Simulation summary

r2SCAN meta-GGA run on GeSi7 (Pmm2), +1.5% shear strain between [100] and [010] finished: lowest zone-centre optic mode frequency (negative when imaginary) = 116.2 1/cm